Simulation summary

clean Si(001)-2×1, with its top layer of P, neutral Bi atom on Si's site, 2.36 nm² cell by rev-vdW-DF2//r²SCAN+rVV10 (remark: r2SCAN+rVV10 missed its lab check) → energy of the atom in the second layer relative to the ninth layer -1.03 eV, segregation energy from layer 9 to layer 3 (between dimer rows), negative if favorable -0.47 eV, segregation energy from the ninth to the fourth atomic layer (between the dimer rows), negative if favourable -0.31 eV, segregation energy from the ninth to the fourth atomic layer (under a dimer row), negative if favourable 0.29 eV, E_seg(9→6), negative = favourable -0.01 eV
aqueous cleavage of the Si-P bond of SiH2(OH)-PH2 (a cluster model of phosphorus-doped silicon) by F⁻ with NH4⁺, 3 more waters included explicitly, 1 mol dm⁻³ etchant with its components already associated, proceeds associatively by ωB97M-V/SMD//B3LYP-D4 (remark: this method missed its lab check; in ωB97M-V/SMD it lies below a neighboring minimum, so is no barrier from that side) → Gibbs free energy of TS3 (H transfer) relative to the separated reactants at 25 °C 26.3 kJ/mol